Compound  Space group  Theory  Remark  Calculated exciton binding energy included in the optical gap [eV]
TlBa2NbO6  I4/m  the Wannier-Mott model (on r²SCAN's masses and permittivity)  by the Wannier-Mott model  0.15
NaAlSeS  Pna21  the Wannier-Mott model (on r²SCAN's masses and permittivity)  by the Wannier-Mott model  0.21
LiAl7Si2N10  P2_1, No. 4  the Wannier-Mott model (on r²SCAN's masses and permittivity)  by the Wannier-Mott model  0.24